{"compound": "first intermediate in the aqueous cleavage of the Si-O bond of Si(OSiH3)2Cl-OSiH3 (a cluster model of SiO2) by water", "system": "3 further explicit waters, in pure water, associative path; at this point: adduct", "method": "B3LYP-D4/C-PCM", "Si–O(leaving group) distance [Å]": 1.628}
{"compound": "the gas-phase dissociative electron attachment e⁻ + CHBr3 → CBr3⁻ + H", "method": "PBE0-D3(BJ)//ωB97X-D3(BJ)", "remark": "not checked against measurements", "thermochemical threshold at 0 K [eV]": 1.62}
{"compound": "a-InGaZnO (In:Ga:Zn = 3:1:2)", "system": "O atom (of a hydroxyl; neighbours Zn at 2.02 Å (which has 4 O), In at 2.13 Å (5 O), In at 2.38 Å (5 O); H at 0.970 Å; 0.97 Å from the defect) at interstitial H (charge +1; as a hydroxyl; nearest metals Zn at 2.5 Å, In at 2.5 Å, Zn at 2.7 Å, In at 2.8 Å and Ga at 3.5 Å)", "method": "r²SCAN", "remark": "not checked against measurements; a learned potential made the glass; includes a lasting rearrangement of the glass; without the cell's charged background, about 0.2 eV higher per unit of positive charge; with the core hole its sign may differ", "initial-state oxygen 1s core-electron binding energy minus its mean value in the film without defects [eV]": 1.31, "ΔEB(O 1s, initial state) with respect to the same site in the defect-free cell [eV]": 1.27}
{"compound": "O interstitial in a TaN(001)/amorphous Al₂O₃/TaN(001) stack", "system": "1.8 Å from the electrode's outer plane at interface 2, 8.0×10¹³ per cm²", "method": "HSE", "remark": "one site in one model", "ΔN_Bader of the electrode due to the defect (positive for electrons gained)": -0.45, "Bader charge of the O atom [e]": -1.62}
{"compound": "the reaction 3 Mo(PF3)6(g) + 1/2 Si2H6(g) → Mo3Si(s) + 18 PF3(g) + 3/2 H2(g)", "method": "ωB97M-V with measured sublimation enthalpies and rev-vdW-DF2's formation energy of the solid", "remark": "this method missed its lab check", "reaction enthalpy at 298 K [eV]": 5.18}
{"compound": "rutile GeO₂", "system": "substitutional silicon on the germanium site, charge 0", "method": "r²SCAN", "remark": "such values missed their lab check", "initial-state EB(defective) − EB(pristine) for O 1s, averaged over 6 atoms 1.8 Å from the defect center [eV]": -0.08, "initial-state EB(defective) − EB(pristine) for Ge 2p, averaged over 2 atoms 2.8 Å from the defect center [eV]": 0.05, "initial-state EB(defective) − EB(pristine) for O 1s, averaged over 4 atoms 3.4 Å from the defect center [eV]": -0.01, "initial-state EB(defective) − EB(pristine) for Ge 2p, averaged over 3 atoms 3.4 Å from the defect center [eV]": 0.00, "initial-state EB(defective) − EB(pristine) for O 1s, averaged over 2 atoms 5.2 Å from the defect center [eV]": -0.06}
{"compound": "AlCl2 adsorbed on Al-terminated Al3Ti(110)", "method": "rev-vdW-DF2", "smallest bond length between Al of the adsorbate and Ti of the surface [Å]": 2.59, "shortest bond from adsorbate Al to surface Al [Å]": 2.88, "smallest bond length between Cl of the adsorbate and Al of the surface [Å]": 2.54, "longest Al–Cl bond in the adsorbed species [Å]": 2.27}
{"compound": "α-cristobalite SiO2(101) with 4.9 single silanols per nm²", "system": "band of the O-H stretch of OH bonded to Hf (the higher in wavenumber of 2 such; one mode per cell) at the reacting site after the step Hf-O-H* + SiCl4 → Hf-O-SiCl3* + HCl (earlier: HfCl4 binds at O-H and loses Cl as HCl, then H2O replaces the grafted group's Cl with OH, releasing HCl (three times)), 1.6 nm² cell", "method": "GGA-PBEsol", "remark": "not checked against measurements; a dipole slope is far from the other methods'; the product may have lower forms; rough, from few k-points", "per-cell infrared absorption intensity summed over x and y in the surface plane [km/mol]": 170}
{"compound": "NiSi", "space_group": "Pnma", "system": "interstitial Si", "method": "r²SCAN", "remark": "this method missed its lab check on diffusion in compounds; its lowest form is Si on Ni's site plus Ni interstitial", "Em (∥ a) [eV]": 1.68, "activation energy for diffusion along a (formation + migration), stoichiometric crystal at 300 °C [eV]": 4.59, "Em (∥ a) from the lowest metastable minimum on the path [eV]": 0.96, "migration barrier along b [eV]": 1.14, "E_f + Em for diffusion along [010], stoichiometric crystal at 300 °C [eV]": 4.04, "b-direction migration barrier Em (reference: lowest metastable intermediate on the path) [eV]": 0.42}
{"compound": "elementary step RhH(PF₃)₄* → RhH(PF₃)₃* + PF₃* on Si-terminated RhSi(011) in the MnP structure (b < a < c setting)", "method": "r2SCAN+rVV10//rev-vdW-DF2", "remark": "this method puts whole depositions too far uphill", "ΔEr (each adsorbed species calculated separately) [eV]": -2.60}
{"compound": "gas-phase reaction Ta(NMe2)5 + H2O → Ta(NMe2)4(OH) + HNMe2", "method": "ωB97M(2)//PBE0-D3(BJ)", "remark": "not checked against measurements", "ΔH_rxn at 298 K [kJ mol⁻¹]": -44.0}
{"compound": "InGaZnO₄", "space_group": "P2/m", "system": "defect pair of antisite zinc on the gallium sublattice and antisite zinc on the gallium sublattice, Ga and Zn ordered in rows, charge 0, spin 1, about C2h symmetry, nucleus: O with 1 Ga at 1.88 Å and 3 Zn at 1.95 to 2.20 Å, 2.8 Å from the atom with the most spin, mean of 4 alike", "method": "DD-PBE0 on HSE06 geometries", "isotropic part of the ¹⁷O hyperfine tensor [MHz]": -1.95, "anisotropic ¹⁷O hyperfine coupling constant b (A∥ = a + 2b) [MHz]": -2.98, "¹⁷O NQCC [MHz]": 3.81, "atomic spin population (Voronoi partitioning) [electrons]": 0.030}
{"compound": "the reaction MoF* → Mo* + F* on Si-terminated tetragonal MoSi2(112) precovered with 12.1 F per nm²", "system": "1.24 nm² cell", "method": "rev-vdW-DF2", "remark": "this method missed its lab check on clean surfaces' barriers; the surface itself rearranges; the barrier may be too high, as the path starts above the reactants' lowest state; the layer rearranges into a higher form than its reference, and a lower one may exist; may include a further rebuilding of the surface", "energy barrier for the surface reaction from the adsorbed initial state [eV]": 2.64}
{"compound": "ZrO₂ in the polar orthorhombic phase (space group Pca2_1, No. 29) with uncompensated V_O on 3.12% of O sites", "system": "(001) film at 0% biaxial strain, Zr32O62 cell, single domain, axis 1 the long one and 3 along the polarization as counted from fluorite", "method": "r²SCAN", "remark": "not checked against measurements", "C44 [GPa]": 85, "C55 [GPa]": 84, "C66 [GPa]": 122}
{"compound": "isolated neutral Cd–Ba diatomic system", "system": "lowest electronic state found, classical scattering by the repulsive part of the potential, by centre-of-mass energy", "method": "scalar-relativistic CCSD(T)", "remark": "not checked against measurements; less sure, as one determinant describes the pair poorly", "elastic momentum-transfer cross section Qm at 100 eV [Å²]": 5.71, "elastic momentum-transfer cross section Qm at 300 eV [Å²]": 3.64, "elastic momentum-transfer cross section Qm at 1000 eV [Å²]": 2.09, "elastic momentum-transfer cross section Qm at 3000 eV [Å²]": 1.12}
{"compound": "gaseous Ba(triaz)2", "system": "triaz: 1,3-diisopropyltriazenido", "method": "PBE0-D3(BJ)", "shortest Ba-N bond length (center to ligand) [Å]": 2.609, "longest Ba–N distance from central atom to ligand [Å]": 2.653, "intrinsic atomic orbital (IAO) charge of the central Ba atom [e]": 1.74, "QTAIM atomic charge q(Ba) at the central atom [e]": 1.60}
{"compound": "O-deficient site (V_O) with added N close to the a-Al₂O₃/a-InGaZn₄O₇ interface", "system": "0.2 Å into the amorphous InGaZn4O7 from interface 2", "method": "HISS", "remark": "one site in one model; includes a wider rearrangement of the stack; the same calculation in HSE06 missed its lab check", "(+3/-1) charge transition level above the a-InGaZn₄O₇ VBM [eV]": 2.38}
{"compound": "*CH₃C(CH₃)O → *CH₃CCH₃ + *O over W(110)", "method": "harmonic transition-state theory on optB88-vdW//rev-vdW-DF2", "remark": "the same calculation in rev-vdW-DF2 missed its lab check on barriers", "log₁₀ of the forward rate constant kf (s⁻¹) at 200 °C": 11.6, "log₁₀ of the forward rate constant kf (s⁻¹) at 300 °C": 11.9, "log₁₀ of the forward rate constant kf (s⁻¹) at 400 °C": 12.1, "lg(k_rev/s⁻¹) at 300 °C, site-normalised, unit coverages": 1.7, "log10 of the probability of reaction per surface impingement from the gas at 300 °C": 0.0}
{"compound": "chlorine-passivated Si(100)-2×1 surface with a single Cl on every dimer atom", "system": "C atom (in C4H12HfO4; bonded to 3 H and O; one of 4 alike) of reacted Hf(OMe)4 (turned into C4H12Cl2HfO4 (with Cl2 from the slab, on Si)), coverage 0.85 per nm²", "method": "HSE06 ΔSCF on r2SCAN+rVV10 geometries", "remark": "its lab check passed, but had no case like this; other products may be lower", "carbon 1s ionisation energy referred to the adsorbate-free surface's vacuum level after calibration against a single measured line [eV]": 291.75}
{"compound": "gas-phase dissociation of the weakly bound complex SiCl₂(OH₂)⁻ into SiCl(OH₂) and Cl⁻", "method": "ωB97M-V//ωB97X-D3(BJ)", "remark": "not checked against measurements", "energy of dissociation at 0 K [eV]": 2.00}
{"compound": "the gas-phase dissociation CrOCl4⁻ → CrOCl3⁻ + Cl", "method": "ωB97M-V//ωB97X-D3(BJ)", "remark": "not checked against measurements; far from the other functionals", "energy of dissociation at 0 K [eV]": 1.23}
{"compound": "interstitial H at the coincidence interface of Al3Sc(111) with Ti(0001)", "system": "one solute atom per 0.87 nm², matched at 1:4 surface cells, rotated by 0°, Ti strained by -1.6% and -1.6%", "method": "r²SCAN", "remark": "this method missed its lab check; an idealized interface, with no sites tried inside the Ti; the conductor would break within itself first", "Rice-Wang strengthening energy per solute atom (positive = strengthening, negative = embrittling), solute remaining on the Ti surface [eV]": -0.44, "ΔW_sep per unit area, solute staying with the Ti slab on separation [J/m^2]": -0.08}
{"compound": "otherwise H-covered Si0.5Ge0.5(001)-2×1, strained to the lattice of Si (−2.0%)", "system": "reaction Ge2H6(g) → GeH3* + GeH3* (dissociative adsorption; GeH3 goes to the Si atom and GeH3 to the Ge atom) at the two atoms of one dimer (bare Si and bare Ge), 2.36 nm² cell", "method": "rev-vdW-DF2//r2SCAN+rVV10", "remark": "r2SCAN+rVV10 missed its lab check on barriers; a lower path may exist; one random arrangement of the alloy; other bonds change too; the product isn't quite the equation's", "barrier for the reverse reaction [eV]": 1.04}
{"compound": "gas-phase reaction SiMe3(OMe) + H2O → SiMe2(OH)(OMe) + CH4", "method": "ωB97M(2)//PBE0-D3(BJ)", "remark": "not checked against measurements; the barrier from the reactants' complex may be much higher", "enthalpy of activation at 298 K (one step, relative to separated reactants) [kJ mol⁻¹]": 185.3}
{"compound": "L1_2-Al₃Sc Σ5(210)[001] STGB with interstitial B", "system": "0.89 solute atoms per nm²", "method": "r²SCAN", "remark": "not checked against measurements", "energy of segregation from the same kind of site in bulk Al₃Sc to the most stable site (negative if bound) [eV]": -0.89}
{"compound": "1,3-c-C6H8 adsorbate on Mo(110)", "system": "chd: 1,3-cyclohexadiene", "method": "rev-vdW-DF2", "remark": "this method missed its lab check on binding energies", "harmonic Gibbs free energy of adsorption at 10 Pa and 200 °C [eV]": -1.39, "harmonic Gibbs free energy of adsorption at 10 Pa and 300 °C [eV]": -1.10, "harmonic Gibbs free energy of adsorption at 10 Pa and 400 °C [eV]": -0.82}
{"compound": "CHC adsorbed on Ir(211) precovered with 5.5 O per nm²", "system": "1.09 nm² cell", "method": "r2SCAN+rVV10//rev-vdW-DF2", "remark": "the same calculation in rev-vdW-DF2 missed its lab check on clean surfaces", "reaction energy of formation from gaseous CH₄ and gaseous H₂ [eV]": 2.07, "change in adsorption energy relative to the clean surface (positive = weaker binding) [eV]": 0.48}
{"compound": "Co", "space_group": "Fm3̄m", "system": "interstitial boron atom, ferromagnetic, under 1 bar each of B2H6 and H2, if no compound forms", "method": "PBEsol on rescaled RPBE geometries", "remark": "the same calculation in RPBE missed its lab check on heats of solution; beyond the dilute limit, so only a formal value", "base-10 logarithm of the solid solubility of boron at 100 °C in atoms per matrix atom": 4.3, "base-10 logarithm of the solid solubility of boron at 400 °C in atoms per matrix atom": 4.6, "base-10 logarithm of the solid solubility of boron at 800 °C in atoms per matrix atom": 4.9}
{"compound": "SiF4 adsorbed on amorphous Al2O3 with 7.2 F per nm²", "system": "coverage 0.90 per nm², intact", "method": "HSE06-D3//r2SCAN+rVV10", "remark": "not checked against measurements; one small patch, and a learned potential made the glass; the surface is metastable, as it has a lower form; at best metastable, as a reacted form is lower in r2SCAN+rVV10; a bond of the surface opens", "energy of adsorption, negative when adsorption is favorable [eV]": -0.98}
{"compound": "gaseous GaBr3", "system": "name: gallium tribromide", "method": "binary-encounter-Bethe (BEB) theory on Hartree-Fock orbitals with an ωB97M-V threshold", "remark": "not checked against measurements", "peak electron-impact total ionization cross section (TICS) [Å²]": 13.8, "electron impact energy at maximum σ_ion [eV]": 65}
{"compound": "gas-phase reaction Mo(NtBu)2(OiPr)2 → Mo(NtBu)2H(OiPr) + Me2CO", "method": "ωB97M-V//PBE0-D3(BJ)", "remark": "not checked against measurements", "ΔH_rxn at 298 K [kJ mol⁻¹]": 131.9, "reaction Gibbs free energy at 298 K and 1 bar [kJ mol⁻¹]": 73, "reaction Gibbs free energy at 500 K and 1 bar [kJ mol⁻¹]": 31, "reaction Gibbs free energy at 700 K and 1 bar [kJ mol⁻¹]": -11}
{"compound": "sinoite (Si₂N₂O)", "system": "defect pair of antisite oxygen on the nitrogen sublattice and a vacant silicon site, in its lowest form at each charge", "method": "DD-r2SCAN", "remark": "not checked against measurements", "(0/+) charge transition level above the VBM [eV]": 1.93, "shift per unit pressure of the (+1/0) defect level measured from the valence band edge, ET − EV [meV/GPa]": -3, "∂(E_CBM − ε(+1/0))/∂P [meV/GPa]": 66}